First-principles data

With r²SCAN, we obtain for hexagonal ordered LaCuGe$_{0.5}$Sn$_{0.5}$(11$\bar{2}$0) [P$\bar{6}$m2] (4.4 Å film) an electron affinity of 3.39 eV.